- amorphous Al75Y25 oxide: r2SCAN+rVV10 (remark: a learned potential made the glass) Cahill-Pohl lower limit to the thermal conductivity at 300 K 1.3 W/mK, high-temperature limit of the Cahill-Pohl minimum thermal conductivity 1.6 W/mK, longitudinal sound velocity v_l 6.83 km/s, shear wave speed 3.71 km/s
- amorphous In55Ge21Sn14W10 oxide: r2SCAN+rVV10 (remark: a learned potential made the glass; this method failed its lab check; its conductivities tend to be low) Allen-Feldman thermal conductivity at 600 K 0.736 W/mK
- melt-quenched amorphous Ge23Si10S67 (at.%): r2SCAN with HSE06's shift (remark: a learned potential made the glass; this method failed a lab check: Tauc gap, between like materials) theoretical optical band gap (Tauc) 2.356 eV
- amorphous B53Si47 oxynitride with 45% N: r2SCAN+rVV10 (remark: a learned potential made the glass) ion-clamped dielectric constant 2.78, zero-frequency dielectric constant 4.84